When L12 TiIr3 (Pm-3m) (+2% biaxial strain in the (111) plane) is calculated with MS2, the calculated band gap is 0.00 eV.

We ran HSE06 on Na2H2ClF3 (Pm, monoclinic) ((001)-plane biaxial strain: +3%) and found that its calculated smallest direct gap is 6.258 eV, its energy relative to the unstrained cell is 2.954 meV/atom and its mean in-plane stress, positive in tension is 1.015 GPa.

We ran PET-OMAD-S (machine-learned potential) on cadmium indium telluride (I4/m, tetragonal) and found that its lowest optical phonon at the zone centre (negative if imaginary) is 30.30 cm⁻¹.

We ran PBEsol on HSE06 bands + spin-orbit coupling on Li4ZnN2 (R-3m) and found that its electron mobility at 300 K (mean over directions) is 108.2 cm²/(V s), its electron mobility at 300 K (in the basal plane) is 114.5 cm²/(V s), its electron mobility at 300 K (along c) is 95.60 cm²/(V s), its hole mobility at 300 K (mean over directions) is 35.00 cm²/(V s), its hole mobility at 300 K (in the basal plane) is 36.81 cm²/(V s) and its hole mobility at 300 K (along c) is 31.39 cm²/(V s).